{"formula": "wurtzite ZnSe", "sg": "P63mc", "case": "-0.75% uniaxial strain along [1-100]", "xc": "HISS", "calculated smallest direct gap [eV]": 2.892, "hole conductivity effective mass (directional harmonic mean) [mₑ]": 0.366, "energy relative to the unstrained structure [meV atom⁻¹]": 0.340, "stress along the uniaxial loading direction (positive for tension) [GPa]": -0.640, "experiment": "unstrained ZnSe (wurtzite, P63mc): band gap = 2.83 eV (300 K); unstrained ZnSe (zincblende, F-43m): hole mass = 0.6 m_e (300 K)"}
{"formula": "BaSrSbCl", "sg": "R3m", "xc": "r²SCAN", "hole conductivity effective mass (directional harmonic mean) [mₑ]": 0.657, "Voigt–Reuss–Hill shear modulus [GPa]": 10.69, "E_Hill [GPa]": 27.79, "elastic constant C11 [GPa]": 44.28, "elastic constant C12 [GPa]": 21.05}